Computed values

With HSE06 hybrid DFT, we obtain for the La_Zn^× defect in La3ZnO (Imma, #74) (30 atoms per supercell, pure elements as reference) (remark: doubtful: it includes the strain energy of another functional's geometry) a formation enthalpy of 1.3 eV. With PET-OMat-S (machine-learned potential), we obtain for the V_As^× defect (site 2 of 2) in Y4As3Te (P63/mmc, #194) (48 atoms per supercell, pure elements as reference) a formation enthalpy of 3.8 eV. With PET-OMat-S (machine-learned potential), we obtain for a neutral Nb vacancy (site 1 of 4) in TaNb7N5 (Amm2) (26-atom cell, from the pure elements) a formation enthalpy of 1.9 eV. With HSE06 hybrid DFT, we obtain for the V_Al^× defect in LaYGaAl (F-43m, #216) (32 atoms per supercell, pure elements as reference) (remark: doubtful: it includes the strain energy of another functional's geometry) a formation enthalpy of 1.0 eV. Calculations on a neutral Al vacancy (site 1 of 3) in Ag7Al3 (P1) (30-atom cell, Al-rich) with r2SCAN meta-GGA yield a formation enthalpy of 0.6 eV. Calculations on the V_Au^× defect (site 1 of 4) in Mg2Au9Zn (P4/mmm, #123) (24 atoms per supercell, pure elements as reference) with r2SCAN meta-GGA yield a formation enthalpy of 0.3 eV. With r2SCAN meta-GGA, we obtain for the Nb_Na^× defect in Na3NbSe4 (I-43m, #217) (32 atoms per supercell, pure elements as reference) a formation enthalpy of 3.0 eV. Calculations on the V_Co^× defect (next to 4 Co, 1 Ir and 7 Ni) in IrCo6Ni5 (Cmmm, #65) (36 atoms per supercell, pure elements as reference) with MACE-MPA-0 (machine-learned potential) yield a formation enthalpy of 1.6 eV. With DFT (PBEsol), we obtain for the V_Pt^× defect in PtAgF6 (P-31c, #163) (48 atoms per supercell, pure elements as reference) a formation enthalpy of 6.6 eV. With r2SCAN meta-GGA, we obtain for the V_In^× defect in Zr3Au2In (P4/mmm, #123) (24 atoms per supercell, pure elements as reference) a formation enthalpy of 2.9 eV. Calculations on a neutral In vacancy (site 4 of 4) in In4S3Se3 (Cm) (30-atom cell, from the pure elements) with r2SCAN+D4 (remark: doubtful: it includes the strain energy of another functional's geometry) yield a formation enthalpy of 4.0 eV. Calculations on the Al_Te^× defect (site 2 of 2) in SrAl2Te4 (Cccm, #66) (28 atoms per supercell, pure elements as reference) with r2SCAN meta-GGA yield a formation enthalpy of 4.1 eV.